Task: estimate the GGA-PBEsol result for Cd2Hg3Te5 (space group R3m).
Answer: volume per atom 34.5 Å³/atom

Task: estimate the HSE06 hybrid DFT result for BaPdO3 (space group P63mc).
Answer: volume per atom 15.1 Å³/atom